Simulation summary

scalar-relativistic PBE0 run on an isolated pair of neutral Ca and Ge atoms, lowest electronic state found, relative to the separate atoms (remark: not checked against measurements) finished: interaction energy (0.2 Å apart) = 11706.7 eV, interaction energy (0.25 Å apart) = 7134.0 eV, interaction energy (0.3 Å apart) = 4615.2 eV, interaction energy (0.35 Å apart) = 3156.7 eV, interaction energy (0.4 Å apart) = 2262.0 eV, interaction energy (0.45 Å apart) = 1647.4 eV
scalar-relativistic LDA run on an isolated pair of neutral Cs and La atoms, lowest electronic state found, relative to the separate atoms (remark: not checked against measurements) finished: interaction energy (2.4 Å apart) = 1.532 eV, interaction energy (2.6 Å apart) = 0.148 eV, interaction energy (2.8 Å apart) = -0.457 eV, interaction energy (3 Å apart) = -0.707 eV, interaction energy (3.25 Å apart) = -0.836 eV
scalar-relativistic ωB97M-V run on an isolated pair of neutral Br and Ru atoms, lowest electronic state found, relative to the separate atoms (remark: not checked against measurements) finished: interaction energy (0.3 Å apart) = 9521.4 eV, interaction energy (0.35 Å apart) = 6361.4 eV, interaction energy (0.4 Å apart) = 4469.7 eV, interaction energy (0.45 Å apart) = 3224.0 eV, interaction energy (0.5 Å apart) = 2294.8 eV, interaction energy (0.6 Å apart) = 1240.3 eV
scalar-relativistic PBE0 run on isolated system of one neutral hydrogen atom and one neutral scandium atom, state: lowest found, energy reference: free atoms (remark: not checked against measurements) finished: interaction energy (1.2 Å apart) = 0.708 eV, interaction energy (1.3 Å apart) = -0.503 eV, interaction energy (1.4 Å apart) = -1.304 eV
scalar-relativistic ωB97M-V run on isolated system of one neutral molybdenum atom and one neutral technetium atom, state: lowest found, energy reference: free atoms (remark: not checked against measurements) finished: interaction energy (0.3 Å apart) = 10719.3 eV, interaction energy (0.35 Å apart) = 7311.9 eV, interaction energy (0.4 Å apart) = 5160.6 eV, interaction energy (0.45 Å apart) = 3619.0 eV, interaction energy (0.5 Å apart) = 2613.3 eV, interaction energy (0.6 Å apart) = 1475.8 eV
scalar-relativistic Hartree-Fock run on an isolated pair of neutral Li and Cr atoms, lowest electronic state found, relative to the separate atoms (remark: not checked against measurements) finished: interaction energy (0.7 Å apart) = 72.61 eV, interaction energy (0.8 Å apart) = 46.51 eV, interaction energy (0.9 Å apart) = 30.44 eV, interaction energy (1 Å apart) = 20.71 eV, interaction energy (1.1 Å apart) = 14.02 eV, interaction energy (1.2 Å apart) = 9.799 eV
scalar-relativistic LDA run on isolated system of one neutral manganese atom and one neutral rubidium atom, state: lowest found, energy reference: free atoms (remark: not checked against measurements) finished: interaction energy (0.6 Å apart) = 859.9 eV, interaction energy (0.7 Å apart) = 508.4 eV, interaction energy (0.8 Å apart) = 302.4 eV, interaction energy (0.9 Å apart) = 181.4 eV, interaction energy (1 Å apart) = 114.2 eV, interaction energy (1.1 Å apart) = 72.43 eV
scalar-relativistic r²SCAN run on isolated system of one neutral titanium atom and one neutral ruthenium atom, state: lowest found, energy reference: free atoms (remark: not checked against measurements) finished: interaction energy (0.25 Å apart) = 9977.5 eV, interaction energy (0.3 Å apart) = 6635.6 eV, interaction energy (0.35 Å apart) = 4438.1 eV, interaction energy (0.4 Å apart) = 3090.4 eV, interaction energy (0.45 Å apart) = 2222.2 eV, interaction energy (0.5 Å apart) = 1634.0 eV
scalar-relativistic LDA run on an isolated pair of neutral Ca and Tl atoms, lowest electronic state found, relative to the separate atoms (remark: not checked against measurements; lacks spin-orbit coupling, which matters here) finished: interaction energy (2.8 Å apart) = -0.804 eV
scalar-relativistic Hartree-Fock run on isolated system of one neutral helium atom and one neutral palladium atom, state: lowest found, energy reference: free atoms (remark: not checked against measurements) finished: interaction energy (0.7 Å apart) = 66.22 eV, interaction energy (0.8 Å apart) = 40.17 eV, interaction energy (0.9 Å apart) = 24.81 eV, interaction energy (1 Å apart) = 15.42 eV, interaction energy (1.1 Å apart) = 9.613 eV, interaction energy (1.2 Å apart) = 6.023 eV
scalar-relativistic ωB97M-V run on an isolated pair of neutral N and Al atoms, lowest electronic state found, relative to the separate atoms (remark: not checked against measurements) finished: interaction energy (0.07 Å apart) = 11772.9 eV, interaction energy (0.1 Å apart) = 6984.9 eV, interaction energy (0.125 Å apart) = 4905.0 eV, interaction energy (0.15 Å apart) = 3622.6 eV, interaction energy (0.2 Å apart) = 2195.5 eV, interaction energy (0.25 Å apart) = 1442.1 eV
scalar-relativistic ωB97M-V run on isolated system of one neutral magnesium atom and one neutral argon atom, state: lowest found, energy reference: free atoms (remark: not checked against measurements) finished: interaction energy (1.5 Å apart) = 11.24 eV, interaction energy (1.6 Å apart) = 7.861 eV, interaction energy (1.8 Å apart) = 4.038 eV, interaction energy (2 Å apart) = 2.247 eV, interaction energy (2.2 Å apart) = 1.341 eV, interaction energy (2.4 Å apart) = 0.831 eV